TiTaS4 (No. 149) / r²SCAN+rVV10 / density 5.10 g/cm³ / energy above competing phases -3 meV/atom / cohesive energy 5.62 eV/atom / states at Fermi level 0.41 per eV per atom
CsInO2 (No. 129) / r²SCAN+rVV10 / density 5.87 g/cm³ / energy above competing phases 59 meV/atom / cohesive energy 3.97 eV/atom
BaSi (No. 63) / r2SCAN / density 4.35 g/cm³ / energy above competing phases -30 meV/atom / cohesive energy 3.88 eV/atom / states at Fermi level 0.24 per eV per atom; vs measured: density 4.433 g/cm³ (X-ray)
red bronze KMo3O9 (C2/m) / r²SCAN+rVV10 / density 4.55 g/cm³ / energy above competing phases 11 meV/atom / cohesive energy 5.62 eV/atom
NaCl (No. 136) / PBE / density 1.52 g/cm³ / energy above competing phases 66 meV/atom / cohesive energy 3.04 eV/atom; vs measured: NaCl (Fm-3m): cohesive energy 153 kcal/mol (six-coordinate structure); NaCl (halite, Fm-3m): density 2.16 g/cm³ (298 K)
KCrTe (No. 129) / r2SCAN / density 4.10 g/cm³ / energy above competing phases 134 meV/atom / cohesive energy 2.84 eV/atom
Mn5FeSi2 (No. 115) / r2SCAN / density 7.05 g/cm³ / cohesive energy 3.99 eV/atom / states at Fermi level 0.34 per eV per atom
CsLuO2 (No. 129) / r²SCAN+rVV10 / density 6.91 g/cm³ / cohesive energy 5.67 eV/atom; vs measured: CsLuO2 (phase not stated): density 7.8 g/cm³
K2NaSb (No. 216) / r²SCAN+rVV10 / density 2.86 g/cm³ / energy above competing phases 24 meV/atom / cohesive energy 2.00 eV/atom
ordered Cs0.75Li0.25Pb (No. 115), nonmagnetic calculation / PBE / density 5.28 g/cm³ / cohesive energy 2.18 eV/atom / states at Fermi level 0.02 per eV per atom
ZrCl2 (No. 59) / r²SCAN+D4 / density 3.89 g/cm³ / energy above competing phases 98 meV/atom
RbNiPO4 (No. 33) / r²SCAN+U / density 3.83 g/cm³ / energy above competing phases 26 meV/atom
GdTaO4 (I41/a) / r2SCAN / density 8.72 g/cm³ / energy above competing phases 16 meV/atom / cohesive energy 7.39 eV/atom
CrPS (No. 198) / PBE / density 3.92 g/cm³ / energy above competing phases 133 meV/atom / cohesive energy 3.99 eV/atom
VF2 (No. 205) / r²SCAN+U / density 4.34 g/cm³ / energy above competing phases 14 meV/atom; vs measured: VF2 (P42/mnm): density 3.96 g/cm³ (293 K)
Al2(CN2)3 (C2/m) / r2SCAN / density 2.49 g/cm³ / energy above competing phases 96 meV/atom / cohesive energy 5.84 eV/atom